DFT results

Ti5Ru6Ga (Immm, #71) was studied in r²SCAN, where its unscreened plasma energy of free electrons equals 3.52 eV, its least unscreened plasma energy over polarisations equals 3.24 eV, its lowest plasmon equals 12.52 eV, its sunlight absorbed by an opaque piece equals 44 %, its daylight through a 10 nm film equals 10 % and its width of hyperbolic range equals 0.00 eV. Ba2IrZn (Amm2, #38) was studied in r²SCAN, where its unscreened plasma energy of free electrons equals 3.18 eV, its least unscreened plasma energy over polarisations equals 2.00 eV, its lowest plasmon equals 8.14 eV, its sunlight absorbed by an opaque piece equals 50 %, its daylight through a 10 nm film equals 32 % and its width of hyperbolic range equals 0.00 eV. Within r²SCAN, Mn (P4132, #213) is found to have a unscreened plasma energy of free electrons of 0.94 eV, a lowest plasmon of 12.53 eV, a sunlight absorbed by an opaque piece of 45 %, a daylight through a 10 nm film of 22 % and a mean interband ε2 from 800 to 2500 nm of 41. Within r²SCAN, SrCoAl2 (Cmcm, #63) is found to have a unscreened plasma energy of free electrons of 3.05 eV, a least unscreened plasma energy over polarisations of 1.23 eV, a lowest plasmon of 12.83 eV, a plasmonic quality −ε1/ε2 at 633 nm of 0.34, a sunlight absorbed by an opaque piece of 44 % and a daylight through a 10 nm film of 44 %.